First-principles data

[r2SCAN ΔSCF on r2SCAN+rVV10 geometries] amorphous SiO2 with 4.1 OH groups/nm², C atom (in C3H9OSi; bonded to 3 H and Si; one of 2 alike) of the adsorbed product of the step O-H* + SiMe3(OMe) → O-SiMe2(OMe)* + CH4, coverage 0.69 per nm² (remark: its lab check passed, but had no case like this; one small patch, and a learned potential made the glass; the surface is metastable, as it has a lower form; the product may have lower forms): E_B(C 1s) (adsorbate-free surface E_vac = 0, calibrated to one experimental line) = 289.89 eV